First-principles data

At the r2SCAN+rVV10 level, the Ru(10-10) surface carrying 4.4 adsorbed oxygen atoms per nm², with no termination before adsorption (surface area of 0.92 nm² per cell) (remark: r2SCAN+rVV10's magnetism here may be an artefact) shows a number of cleaved back bonds in the supercell of 0.0.
At the r2SCAN+rVV10 level, AlN(10-10), with one OH on each top Al and one H on each top N, after replacing 4.3 OH per nm² by F (surface area of 0.93 nm² per cell) (remark: the starting surface has a lower form) shows a number of cleaved back bonds in the supercell of 0.0.
At the r2SCAN+rVV10 level, initially bare Si(100), with buckled dimers (p(2×2)), after adsorbing 1.7 HF per nm² (1.18 nm² cell) shows a number of cleaved back bonds in the supercell of 0.0.
At the r2SCAN+rVV10 level, OH-terminated α-quartz SiO2(0001) (9.7 geminal OH per nm²) after uptake of 2.8 HF per nm² (surface area of 1.44 nm² per cell) shows a number of cleaved back bonds in the supercell of 0.0.
At the r2SCAN+rVV10 level, O-adsorbed Ge(100) (θ = 6.3 O/nm², clean starting surface: p(2×2), buckled dimers) (surface area of 1.28 nm² per cell) (remark: a rebuilt layer, which a real surface needn't reach) shows a number of cleaved back bonds in the supercell of 8.
At the r2SCAN+rVV10 level, m-HfO2(-111), clean before modification, with 3.1 O nm⁻² converted to 2 Br each (surface area of 1.31 nm² per cell) shows a number of cleaved back bonds in the supercell of 0.0.
According to r2SCAN+rVV10, the Al(100) surface carrying 12.6 adsorbed hydrogen atoms per nm², with no termination before adsorption (surface area of 1.27 nm² per cell) has a number of cleaved back bonds in the supercell of 0.0.
According to r2SCAN+rVV10, the β-Si3N4 (10-10) facet taken from the bare state to a loading of 2.3 adsorbed HCl per nm² (surface area of 1.32 nm² per cell) (remark: a rebuilt layer, which a real surface needn't reach) has a number of cleaved back bonds in the supercell of 3.
At the r2SCAN+rVV10 level, originally unterminated anatase TiO2(101) in which 1.7 oxygen atoms per nm² have each been exchanged for 2 chlorine (surface area of 1.16 nm² per cell) shows a number of cleaved back bonds in the supercell of 0.0.
At the r2SCAN+rVV10 level, α-Al2O3(0001) (initially bare) at a coverage of 0.7 HCl/nm² (surface area of 1.37 nm² per cell) shows a number of cleaved back bonds in the supercell of 0.0.